AuCl6CuK2 (space group C2/m) by HSE06 => calculated min. direct gap 0.60 eV